Within r2SCAN, for the best-conducting or the mean polarisation, TmTaB₄ (space group P6/mmm, #191) (remark: above a zero of ε1 at 0.99 eV that is too damped to count) is found to have a lowest plasmon energy for the most conductive or the average polarisation of 21.42 eV.
a (201̄)-oriented Hg₂Ge₂AsP₃ surface (space group C2, #5) was studied in r2SCAN meta-GGA, where its surface energy equals 0.55 J m-2.
Within r2SCAN meta-GGA, a (211)-oriented pyrochlore Y₂Mn₂O₇ surface is found to have an ionization energy of 5.09 eV.
Ag₄TeSe₂ (space group C2/m, #12) was studied in r2SCAN meta-GGA, where its high-frequency dielectric constant ε_∞ (r2SCAN) equals 15.34.
anti-PbCl2-type Rb₂S was studied in a photodiode's simulation (drift-diffusion, with HSE06's gap and AMSET on r2SCAN's bands), where its photodiode 3 dB bandwidth equals 4.83 GHz, its bandwidth × quantum efficiency equals 4.83 GHz, its J_sat equals 409.1 A/cm² and its QE (λ = 266 nm) equals 100 %.
Within r2SCAN meta-GGA, Ba4ZnO (space group Immm) (remark: the magnetic order is undecided) is found to have a maximum local moment m_max of 0.11 μ_B, a saturation magnetisation μ_0M_s of 0.02 T, a magnitude of the spin polarization at the Fermi level of 25 % and an energy of the lowest non-ferromagnetic order relative to the ferromagnetic state of 3 meV per magnetic atom.
Within Meep, on r2SCAN with the gap of HSE06, Sc₂MoO₆ (space group P321, #150) is found to have a zone efficiency of a planar lens at 633 nm of 51.1 %.
Ru₂FeSi (space group Fm3̄m, #225) was studied in r2SCAN, with independent particles, where its film k at 365 nm equals 3.32 and its Re(ñ) of the film at 365 nm equals 2.66.
Within r2SCAN meta-GGA, Y₃GaS₆ (space group Cmc2₁, #36) is found to have an electronic dielectric constant of 5.94, a frequency of the softest optical mode at the Brillouin-zone center of 83 cm-1, a maximum phonon frequency ω_max at Γ (with NAC) of 386 cm-1 and a mean infrared-active phonon frequency of 196 cm-1.
ZnMnGa₄S₈ (space group P4̄, #81) was studied in r2SCAN+rVV10, where its maximum local moment m_max equals 4.15 μ_B, its saturation magnetisation μ_0M_s equals 0.00 T and its energy of the lowest non-ferromagnetic order relative to the ferromagnetic state equals -8 meV per magnetic atom.
ZrTa₂C₃ (space group Immm, #71) was studied in r2SCAN meta-GGA, where its enthalpy of formation equals -0.82 eV/atom.
Within r2SCAN meta-GGA, a (100)-oriented LaMn₆Ge₆ surface (space group Cmmm, #65) is found to have a surface energy of 1.09 J m-2.
Zr2CN (space group R-3m) was studied in isotropic Eliashberg theory in PBEsol, where its superconducting transition temperature from isotropic Eliashberg theory equals 1.5 K.
Within HSE06 hybrid DFT, CuRuO₄ (space group Pnc2, #30) is found to have an enthalpy of formation of -0.59 eV/atom.
Within r2SCANh, K3SbO4 (space group P2/c) is found to have a calculated bandgap energy of 3.59 eV.
CaV₂O₅ (space group Pmmn, #59) (double counting: following, kelvin: 600) was studied in r2SCAN+DMFT at 600 K, where its share of the density of states projected onto magnetic ions at the poorer gap edge in dynamical mean-field theory (0 if there is no gap or a wide band sets it) equals 84 %.